Within r2SCAN+rVV10, W3RhP2 [I-4m2] is found to have a density of 13.56 g/cm³, an energy above competing phases of 113 meV/atom, a cohesive energy of 6.67 eV/atom and a states at Fermi level of 0.34 per eV per atom.
A (0001) slab of Ni3Co3C [P-31m, #162] was studied in r2SCAN, where its work function equals 5.11 eV.
Al16Fe7Nb6 [Fm-3m, #225] was studied in r2SCAN, where its density equals 5.49 g/cm³, its energy above competing phases equals 77 meV/atom, its cohesive energy equals 4.75 eV/atom and its states at Fermi level equals 0.42 per eV per atom.
BeSi2O5 [C2/m, #12] was studied in r2SCAN+rVV10, where its volume equals 12.4 Å³/atom.
ZrHfFeS5 [C2/m, #12] was studied in r2SCAN+rVV10, where its theoretical band gap equals 0.45 eV.
Within r2SCAN, La3ZrN4 [R-3m] is found to have a density of 7.09 g/cm³, an energy above competing phases of 62 meV/atom, a cohesive energy of 6.16 eV/atom and a states at Fermi level of 0.20 per eV per atom.
Within r2SCAN+U, NiCu2SiO6 [R3, #146] is found to have a density of 5.69 g/cm³ and an energy above competing phases of 150 meV/atom.
Within r2SCAN+rVV10, Si2O3I2 [Ccc2, #37] is found to have a volume of 26.9 Å³/atom.
Within r2SCAN+rVV10, AlSmSF4 [Pm, #6] (remark: 4f moments left out) is found to have a net moment of 0.00 μB/atom.
Within r2SCAN, a (110) slab of Au4TbAg4K5F32 [P4, #75] (remark: may be polar) is found to have a surface energy of 0.34 J/m2.
Within r2SCAN+U+rVV10, H3O2Fe2As3F20 [C2/m, #12] is found to have a shear modulus of 6 GPa and a Young's modulus of 14 GPa.
RuMn3TiP4 [Pmc2_1, #26] was studied in r2SCAN+rVV10, where its volume equals 14.5 Å³/atom.